First-principles data

Crystal	Symmetry	Case	Functional	Remark	Result
vanadium carbide	Fm-3m	cleavage on the (110) plane, interlayer spacing 1.47 Å at the cut, mixed V/C termination on both faces	r²SCAN+rVV10 on r²SCAN geometries	not checked against measurements; r2SCAN probably overstates the clean faces' magnetism	rigid-block cohesive strength estimated at the separation of maximum traction in r2SCAN 55.1 GPa
perovskite SrZrO<sub>3</sub> supercell of 8 formula units with 1 Zr replaced by W and 1 Sr removed	-	most stable configuration found, fully relaxed, P1 symmetry, pseudocubic a ≤ b ≤ c	PBEsol on r²SCAN+rVV10 geometries	not checked against measurements	avg. Sr Born effective charge (BEC, aa component) 2.47 e; mean Born effective charge Z*<sub>bb</sub> of Sr 2.50 e; mean Z*<sub>cc</sub>(Sr) 2.52 e; avg. Zr Born effective charge (BEC, aa component) 6.06 e; mean Born effective charge Z*<sub>bb</sub> of Zr 6.00 e; mean Z*<sub>cc</sub>(Zr) 6.17 e
wurtzite ZnO with Ca on 8.33% of the cation sites	-	(0001) film at -2% biaxial strain, one quasi-random Zn44Ca4O48 cell, lowest unconstrained path found for polarization reversal in 48 formula units	HSE06 on r²SCAN+rVV10 geometries	not checked against measurements	ferroelectric switching barrier 51.9 meV per formula unit
a-Ni<sub>60</sub>Al<sub>15</sub>C<sub>25</sub>	-	MQ structure, ferromagnetic initial magnetization	PBEsol	some light atoms bonded to each other; a learned potential made the glass	N(E<sub>F</sub>) 0.43 states/(eV atom)
gaseous Cr(CO)4(PF3)	-	name: tetracarbonyl(trifluorophosphine)chromium	binary-encounter-Bethe (BEB) theory on Hartree-Fock orbitals with an ωB97M-V threshold	not checked against measurements	peak electron-impact total ionization cross section (TICS) 18.6 Å²; peak position of the electron-impact ionization cross section 104 eV
2H-tungsten diselenide	-	H–Ta defect pair (H<sub>i</sub>–Ta<sub>W</sub>), 2H polytype, at the measured lattice, charge 0, C2v symmetry, local vibrational mode: the highest of 3	RPBE	-	harmonic vibrational frequency 1397 cm-1
α-alumina	R-3c	Mg–C defect pair (Mg<sub>Al</sub>–C<sub>Al</sub>), charge +1, spin 1/2, about C1 symmetry, nucleus: Al with 6 O at 1.82 to 1.99 Å, 1.82 Å from the atom with the most spin	r²SCAN on HSE06 geometries	the isotropic part lacks core polarization	isotropic component of the aluminum-27 hyperfine interaction -26.1 MHz; ²⁷Al dipolar hyperfine coupling b (A<sub>∥</sub> = a<sub>iso</sub> + 2b) 1.12 MHz
germanium	Fd-3m	ordered alloy with Sn on 1 of 8 Ge sites, Ge<sub>7</sub>Sn (P-43m), uncharged cell, pure shear stress on (111) along [11-2], other stresses zero	r2SCAN	-	Cauchy shear stress at 1.4% shear strain 0.55 GPa; Cauchy shear stress at 3.5% shear strain 1.33 GPa; Cauchy shear stress at 7% shear strain 2.51 GPa; Cauchy shear stress at 10.5% shear strain 3.47 GPa; Cauchy shear stress at 14% shear strain 4.23 GPa; Cauchy shear stress at 17.5% shear strain 4.82 GPa